First-principles data

When AlH(CH3)/RhAl(110) with mixed Al/Rh termination is calculated with rev-vdW-DF2 (remark: a bond is so stretched that an adsorbate may be little more than its pieces), the net QTAIM charge on the adsorbate is 0.91 e, the work function change upon adsorption at one adsorbate per 1.01 nm² is -0.34 eV and the largest harmonic frequency of the adsorbed species is 3025 cm⁻¹.
We ran rev-vdW-DF2 on interstitial O in the subsurface of Ni/Si-terminated NiSi(111) (axes b < a < c, the most weakly bound atom of an adsorbed layer of 10.4 O atoms/nm² (8 per cell), with the others left on the surface, most stable site 2.15 to 4.3 Å deep) (remark: this method missed its lab check on pure metals; the layer reconstructs the surface, and other reconstructions may be lower) and found that its energy difference ΔE with respect to O at the surface adsorption site is 2.43 eV.
When a hydrogen interstitial paired with the oxygen vacancy in ZrSiO4 [I4_1/amd] (charge -1, C1 symmetry, local vibrational mode: the highest of 2) is calculated with HSE06 at r2SCAN's lattice, the ν_harm is 1515 cm⁻¹.
We ran r2SCAN+rVV10 on bare θ-TaN(0001), ending in Ta (remark: the surface is metastable, as it has a lower form) and found that its work function is 5.23 eV.
We ran HSE06-D3(BJ)//r2SCAN+rVV10 on the etch step (*Ge)2(*GeF)SiF + HF(g) → (*Ge)(*GeF)SiF2 + *GeH (HF breaking the Si-Ge back bond) on (2×1) Si0.5Ge0.5(100) with one fluorine atom chemisorbed on each atom of the surface dimers (Si center, neighbors before reaction F (1.59 Å), Ge (2.38 Å), Ge (2.38 Å) and Ge (2.46 Å), scission of the 2.38 Å bond, 1.22 nm² cell) (remark: not checked against measurements; one random arrangement of the alloy) and found that its adsorption energy of the pre-reaction complex (negative if exothermic) is -0.48 eV and its ΔE (separated reactants → product) is -0.55 eV.
When the reaction Si-O + H2O → Si-OH + H-O of one molecule with one Si-O bond in P-doped silica glass (PSG, atomic P/Si = 1/8, Si32P4O74 supercell) (one typical bond, r = 1.62 Å, θ(Si–O–Si) = 148°, nearest neighbors of attacked Si: 4 O, of leaving O: 2 Si) is calculated with transition-state theory on r2SCAN+rVV10 (remark: not checked against measurements; the glass is a bond-switching model; no tunnelling or back reaction), the pre-exponential factor including the ZPE term at 900 °C (log10 of the value in s⁻¹) is 12.5.
We ran HISS on Sn on Si's site in Si2N2O [Cmc21] (net spin 1 μB at charge -1 and 0 μB at charge -2) (remark: one charge is never the lowest (negative U)) and found that its offset ΔQ of the potential energy curve minima for charge states -1 and -2 is 5.39 amu^½ Å and its largest single-atom relaxation between charge states -1 and -2 is 0.81 Å.
We ran r2SCAN on an In atom (bonded to 5 O; to 6 O without the defect; 2.22 Å from the defect) at an O vacancy (charge 0; the missing O was bonded to 3 In; nearest metals In at 1.3 Å, In at 2.2 Å, In at 3.0 Å, Zn at 3.3 Å and In at 3.3 Å) in amorphous In-Ga-Zn oxide (In:Ga:Zn = 5:1:6) (remark: not checked against measurements; a learned potential made the glass; includes a lasting rearrangement of the glass; with the core hole its sign may differ) and found that its initial-state In 1s core-level binding energy shift relative to the In average in the defect-free film is 0.14 eV and its In 1s binding energy shift without final-state effects, relative to the same atom in the absence of the defect is 0.43 eV.
We ran rev-vdW-DF2 with HSE06 band edges on phosphorus substituting for tungsten in WO3 [P2_1/c] (atoms exchanged with reservoirs of the pure elements) (remark: not checked against measurements) and found that its formation energy for EF in the middle of the band gap is 3.82 eV and its energetically most favorable charge state, Fermi level halfway between VBM and CBM is 2 e.
We ran r2SCAN + Landauer transport on P substituting for Al at the Σ5 (310)[001] symmetric tilt grain boundary in L12 Al3Sc (solute concentration per unit boundary area: 0.95 nm⁻²) (remark: this method missed its lab check on pure metals' clean boundaries; may not be converged) and found that its ΔγGB (specific resistance change from the clean GB) is 0.22 fΩ m², its ASR (area-specific resistance) is 2.02 fΩ m², its mean electron reflection probability is 53.8 % and its area-normalised Landauer conductance, G/A is 0.2671 ×10¹⁵ S/m².
When an ordered monolayer of the alkyne C6H10 (R-C≡CH → RCC* + ½ H2, R = butyl) on clean Cu(111) is calculated with r2SCAN+rVV10 on rev-vdW-DF2 geometries (remark: this kind of calculation missed its lab check), the molecular areal density of lowest energy per molecule (candidates 3.64, 4.55 and 5.21) is 3.64 molecules/nm².
When an O atom (bonded to 3 Al at 1.77 to 1.94 Å; 2.7 Å into the amorphous Al2O3 from the interface) in a stack of Al2O3 film on the Si(001) substrate is calculated with HSE06 (remark: one small model of the interface), the q_O (IAO, ground state) is -0.90 e.